Computed values

compound	symmetry	case	theory	result
CaBe2Ge2-type As₂Pt₂Sr	-	-	optB88-vdW	density of electronic states g(E) within roughly 0.2 eV on either side of the Fermi level 0.607 states/eV per atom
SnPtS3Se	P3m1	+1.6% biaxial strain in the (0001) plane, other dimensions held	PBE+D3(BJ)	calculated min. direct gap 1.146 eV